HfTaV2Re2 [Imm2]
functional: r2SCAN meta-GGA
bulk modulus: 246 GPa